compound & system & functional & remark & log10 of the net rate per site in s⁻¹ at 150 °C, ignoring competing reactions & log10 of the net rate per site in s⁻¹ at 250 °C, ignoring competing reactions & log10 of the net rate per site in s⁻¹ at 350 °C, ignoring competing reactions \\
\hline
non-crystalline HfO2 with 6.7 surface OH groups per square nanometer & reaction Hf(NMe2)4 → HfC8H24N4(H)* (in which the surface's O-H bond parts, with what it took from the surface in brackets; Hf(NMe2)4 = tetrakis(dimethylamido)hafnium) at a full inhibitor layer of 1-octanethiol (bound by OctSH + OH* → C8H17S* + H2O; 4.2 per nm²), less one molecule per cell,, lateral cell area 1.19 nm², under 10 Pa of gas & transition-state theory on optB88-vdW//r2SCAN+rVV10 & not checked against measurements; from a constrained structure, not a true saddle; one patch of a glass that a learned potential made; the product can fall back, so it assumes a further step that takes 1 s; the top may be a constrained point on the way into the layer; with estimated vibrations & -2.2 & -4.5 & -7.1 \\